According to transition-state theory on optB88-vdW//r2SCAN+rVV10, the reaction SiH2I2 → SiH2I* + I* on bare Cu(111) (0.88 nm² cell, gas at 10 Pa) (remark: r2SCAN+rVV10 missed its lab check on sticking probabilities; an upper limit; no saddle was found) has a log10 of the reaction probability per collision (250 °C) of 0.0.
At the transition-state theory on optB88-vdW//r2SCAN+rVV10 level, the reaction Et2S2 → C2H5S* + C2H5S* (Et2S2 = diethyl disulfide) on clean TiN(100) (A = 1.16 nm², P = 10 Pa) (remark: r2SCAN+rVV10 missed its lab check on sticking probabilities; an upper limit; no saddle was found) shows a log10 of the reaction probability per collision (250 °C) of 0.0.
According to transition-state theory on rev-vdW-DF2//r2SCAN+rVV10, the reaction GaCl3 → GaCl2* + Cl* at a full inhibitor layer of (dimethylamino)trimethylsilane (bound by SiMe3(NMe2) → SiC5H14N* + ½ H2; 2.0 per nm²), less one molecule per cell, on bare Mo(110) (1.54 nm² cell, gas at 10 Pa) (remark: not checked against measurements; an upper limit; with estimated vibrations) has a log10 of the reaction probability per collision (250 °C) of 0.0.
According to transition-state theory with Eckart tunneling on ωB97M-V//ωB97X-D3(BJ), the gas-phase ligand exchange SnCl4 + Zn(C2H5)2 → Sn(C2H5)Cl3 + Zn(C2H5)Cl (remark: not checked against measurements) has a log10 of the reaction probability per collision (100 °C, high-pressure limit) of -7.3, a log10 of the reaction probability per collision (200 °C, high-pressure limit) of -7.0, a log10 of the reaction probability per collision (300 °C, high-pressure limit) of -6.8 and a log10 of the reaction probability per collision (400 °C, high-pressure limit) of -6.7.
According to transition-state theory on optB88-vdW//r2SCAN+rVV10, the reaction Mo(C6H6)2 → C12H11Mo* + H* (by C-H scission) at a full inhibitor layer of (dimethylamino)trimethylsilane (bound by SiMe3(NMe2) → SiC5H14N* + ½ H2; 2.0 per nm²) on bare W(110) (1.48 nm² cell, gas at 10 Pa) (remark: not checked against measurements; a structure isn't fully relaxed; the inhibitors move aside, over an unknown barrier; with estimated vibrations) has a log10 of the reaction probability per collision (250 °C) of -14.1.
According to transition-state theory on ωB97M-V//r2SCAN+rVV10, the reaction N-H* + HfI4 → N-HfI3* + HI on amorphous Si3N4 with 4.3 NH2 and 4.3 NH per nm² (1.16 nm² cell, gas at 10 Pa) (remark: r2SCAN+rVV10 missed its lab check on sticking probabilities; its edge-sharing tetrahedra may be unusually reactive; one patch of a glass that a learned potential made; the slab has a lower form) has a log10 of the reaction probability per collision (250 °C) of 0.0.
At the transition-state theory on rev-vdW-DF2//r2SCAN+rVV10 level, the reaction RuO4 → RuO3* + O* at a full inhibitor layer of butyl(dimethylamino)dimethylsilane (bound by SiMe2(nBu)(NMe2) → SiC8H20N* + ½ H2; 1.9 per nm²), less one molecule per cell, on Ru (0001), bare (A = 1.57 nm², P = 10 Pa) (remark: not checked against measurements; an unconfirmed saddle; with estimated vibrations) shows a log10 of the reaction probability per collision (250 °C) of 0.0.
At the transition-state theory with Eckart tunneling on ωB97M-V//ωB97X-D3(BJ) level, the gas-phase silylation TiF4 + SiHCl3 → Ti(SiCl3)F3 + HF (remark: not checked against measurements) shows a log10 of the reaction probability per collision (100 °C, high-pressure limit) of -35.7, a log10 of the reaction probability per collision (200 °C, high-pressure limit) of -29.1, a log10 of the reaction probability per collision (300 °C, high-pressure limit) of -24.9 and a log10 of the reaction probability per collision (400 °C, high-pressure limit) of -21.9.
According to transition-state theory on ωB97M-V//r2SCAN+rVV10, the reaction O-H* + Zr(NMe2)4 → O-Zr(NMe2)3* + HNMe2 (with further changes of bonds; Zr(NMe2)4 = tetrakis(dimethylamido)zirconium) on amorphous SiO2 with 4.1 OH/nm² (A = 1.45 nm², P = 10 Pa) (remark: r2SCAN+rVV10 missed its lab check on sticking probabilities; an upper limit; no saddle was found; one patch of a glass that a learned potential made; the slab has a lower form) has a log10 of the reaction probability per collision (250 °C) of 0.0.
According to transition-state theory with Eckart tunneling on ωB97M-V//ωB97X-D3(BJ), the gas-phase ligand exchange AlF3 + SiCl4 → AlClF2 + SiCl3F (remark: not checked against measurements) has a log10 of the reaction probability per collision (100 °C, high-pressure limit) of -5.6, a log10 of the reaction probability per collision (200 °C, high-pressure limit) of -5.4, a log10 of the reaction probability per collision (300 °C, high-pressure limit) of -5.3 and a log10 of the reaction probability per collision (400 °C, high-pressure limit) of -5.2.
According to transition-state theory with Eckart tunneling on ωB97M-V//ωB97X-D3(BJ), the gas-phase oxidative addition RhCl(CO)2 + CH3OH → RhH(CH3O)Cl(CO)2 (remark: this method missed its lab check on rates; may be far slower at low pressure) has a log10 of the reaction probability per collision (100 °C, high-pressure limit) of -16.2, a log10 of the reaction probability per collision (200 °C, high-pressure limit) of -14.0, a log10 of the reaction probability per collision (300 °C, high-pressure limit) of -12.5 and a log10 of the reaction probability per collision (400 °C, high-pressure limit) of -11.4.
At the transition-state theory with Eckart tunneling on ωB97M-V//ωB97X-D3(BJ) level, gas-phase H2O activation by Co(CH2CHCH2)(CO)2 through oxidative addition to yield CoH(CH2CHCH2)(OH)(CO)2 (remark: this method missed its lab check on rates; may be far slower at low pressure) shows a log10 of the reaction probability per collision (100 °C, high-pressure limit) of -25.0, a log10 of the reaction probability per collision (200 °C, high-pressure limit) of -20.7, a log10 of the reaction probability per collision (300 °C, high-pressure limit) of -17.8 and a log10 of the reaction probability per collision (400 °C, high-pressure limit) of -15.8.